Within RPBE on r2SCAN geometries, one impact of a neutral 35 eV Ar atom on bare Si(100), with buckled dimers (p(2×2)) (incident along the normal, on a line that passes 1.79 Å from Si at the top and 0.84 Å from Si 1.4 Å below the top, slab at 0 K) (remark: not checked against measurements; not converged with the k-mesh; one trajectory, not a mean) is found to have a permanent energy change of the relaxed substrate and any sputtered or scattered species at rest, referenced to the unbombarded substrate and free projectile of 6.10 eV.